Simulation summary

- SrC2 in P2/c, no. 13: HSE06 theoretical band gap 0.76 eV